First-principles data

monoclinic HfO2 (space group P21/c), La on Hf's site, charge +1, spin 1, about C1 symmetry, nucleus: O with 2 Hf at 2.04 to 2.22 Å, 1 O at 2.29 Å and 1 La at 2.34 Å, with the most spin, mean of 2 alike by r²SCAN on HSE06 geometries (remark: a lower, rearranged state exists) => electric quadrupole interaction constant eQV_zz/h of O-17 -7.61 MHz, Voronoi atomic spin population ρ 0.463 electrons
low quartz (SiO₂), Cu at an interstitial site (Cuᵢ), charge 0, spin 1/2, about C2 symmetry, nucleus: O with 2 Si at 1.61 to 1.62 Å, 3.01 Å from the atom with the most spin, mean of 2 alike by r²SCAN on HSE06 geometries (remark: this charge is never the stable one) => electric quadrupole interaction constant eQV_zz/h of O-17 -5.09 MHz, Voronoi atomic spin population ρ 0.007 electrons